DFT results

## diamond cubic Si (Fd-3m), interstitial Ta
r2SCAN results
remark: the spin is unsure; a lower state may be missing
no. of unpaired electrons for defect charge +2: 3
no. of unpaired electrons for defect charge 0: 1
no. of unpaired electrons for defect charge -1: 0.0
m_loc(Ta), q = +2, PAW-sphere projection: 0.98 μB
m_loc(Ta), q = 0, PAW-sphere projection: 0.28 μB